Simulation summary

[r²SCAN+rVV10] self-supporting (101)-cut sheet of orthorhombic HfO2 (polar space group Pmn2_1, No. 31) made up of 8 layers of cations, indexing cell: 3.4 × 5.1 × 3.8 Å, surfaces: bare, face naming: by as-cut polarization (remark: not checked against measurements; the film left that phase as it relaxed, and what it became depends on the search): excess stress per surface in the direction of the 5.09 Å cell edge (positive values tensile) = 2.47 N/m, excess stress per surface transverse to the 5.09 Å cell edge (positive values tensile) = 3.19 N/m, magnitude of the excess stress σ_xy per face (x along the 5.09 Å cell edge) = 0.96 N/m